Calculated properties

Calculations on an O atom (bonded to 1 Ga and 3 Zn; 3.14 Å from the defect) at an O vacancy (charge +2; the missing O was bonded to 1 Ga and 3 Zn; nearest metals Zn at 2.1 Å, Zn at 2.1 Å, Ga at 2.1 Å, Zn at 2.3 Å and Ga at 3.1 Å) in am-InGaZnO4 with LAK on r²SCAN geometries (remark: such values missed their lab check; a learned potential made the glass) yield a ¹⁷O quadrupole coupling constant (C_Q) of 1.80 MHz. With ωB97M-V/SMD//B3LYP-D4 with no outer waters and a literature proton hydration energy, we obtain for the addition of H⁺ and Cl⁻ to neutral [Sn(OH)4(H2O)2] in water to form [SnCl(OH)3(H2O)2] with elimination of H2O (remark: not checked against measurements, and ωB97M-V/SMD's mean absolute error on binding constants is 8.1 log units) a log10(K_eq) at T = 25 °C of 9.6 and a standard Gibbs free energy change for the reaction at 25 °C of -55.0 kJ/mol.